Simulation summary

When a sheet of ordered InTe<sub>0.5</sub>Se<sub>0.5</sub> [Pmn2<sub>1</sub>] (1-layer slab) is calculated with DFT (LDA), the electron effective mass m* is 0.16 m_0.
When In<sub>2</sub>GaP<sub>2</sub>As [Cm] is calculated with DFT-PBEsol, the electron effective mass m* is 0.04 m_0.
When ordered Cd<sub>0.5</sub>Zn<sub>0.5</sub>Se [P3m1] is calculated with revPBE+D3(BJ), the electron effective mass m* is 0.08 m_0.
We ran DFT-PBE on ordered KSn<sub>1.25</sub>Si<sub>1.75</sub>P<sub>3</sub> [Pm] and found that its electron effective mass m* is 0.44 m_0.
When WSnO<sub>5</sub> [Cm] is calculated with DFT-r2SCAN, the electron effective mass m* is 1.75 m_0.
We ran DFT-PBEsol on aluminium niobate (AlNbO<sub>4</sub>) [Pbcn] and found that its electron effective mass m* is 0.97 m_0.
When MgSnN2 [P3m1] is calculated with LAK, the electron effective mass m* is 0.12 m_0.
We ran DFT (LDA) on Y4ScInN6 [Cm] and found that its electron effective mass m* is 0.28 m_0.
We ran GLLB-SC on Zn<sub>2</sub>CdCaBr<sub>8</sub> [P-1] and found that its electron effective mass m* is 0.35 m_0.
We ran DFT-PBE on magnesium metagermanate (MgGeO<sub>3</sub>) [C2/m] and found that its electron effective mass m* is 0.31 m_0.
We ran PBE+D3 on a sheet of arsenic(III) selenide (As<sub>2</sub>Se<sub>3</sub>) [C2/m] (N = 2 layers) and found that its electron effective mass m* is 0.13 m_0.
We ran DFT-PBEsol on Na2TaNbO6 [R3] and found that its electron effective mass m* is 0.61 m_0.
When ordered Sc<sub>0.25</sub>In<sub>0.25</sub>Al<sub>0.5</sub>N [R-3m] is calculated with rev-vdW-DF2, the electron effective mass m* is 0.46 m_0.
When ordered PbGe<sub>0.5</sub>Si<sub>0.5</sub>O<sub>4</sub> [C2/m] is calculated with DFT-r2SCAN, the electron effective mass m* is 0.16 m_0.
We ran DFT-r2SCAN on K4CdAsP [R3m] and found that its electron effective mass m* is 0.27 m_0.
When bismuth telluride iodide (BiTeI) [P6<sub>3</sub>mc] is calculated with PBEsol+D3, the electron effective mass m* is 0.32 m_0.